compound  system  method  remark  result
amorphous HfO2 with 6.7 F atoms/nm²  Cl atom (bonded to Cl) of intact adsorbed Cl2, θ = 0.84 nm⁻²  r2SCAN ΔSCF on r2SCAN+rVV10 geometries  not checked against measurements; one small patch, and a learned potential made the glass; the surface is metastable, as it has a lower form  initial-state Cl 2p3/2 CLS vs Cl bonded to Cl in Cl2(g) 1.07 eV
pristine Rh(111)  Cl atom (bonded to Mo) of intact adsorbed MoCl5, θ = 1.01 nm⁻²  r2SCAN ΔSCF on r2SCAN+rVV10 geometries  not checked against measurements; includes a rearrangement of the slab  Cl 2p3/2 BE shift, initial-state part (adsorbate-free surface WF added, reference: Cl bonded to H in gas-phase HCl) -0.94 eV
TiSi2(001) (Strukturbericht C54, clean surface)  Cl atom (bonded to W) of intact adsorbed WCl5, θ = 0.64 nm⁻²  r2SCAN ΔSCF on r2SCAN+rVV10 geometries  not checked against measurements; the thin slab distorts; the surface is metastable, as it has a lower form; at best metastable, as a reacted form is lower  Cl 2p3/2 BE shift, initial-state part (adsorbate-free surface WF added, reference: Cl bonded to H in gas-phase HCl) -2.71 eV